First-principles data

Calculations on the insertion channel of the gas-phase SiF₂ + Ta(CH₃)₃Cl₂ reaction leading to Ta(SiClF₂)(CH₃)₃Cl with ωB97X-D3(BJ) yield a Ta-Cl distance (reacting bond in the first reactant) of 2.33 Å, a Ta-Cl Mayer bond order (reacting bond in the first reactant) of 1.11 and a Hirshfeld charge on the Ta in the first reactant of 0.68 e.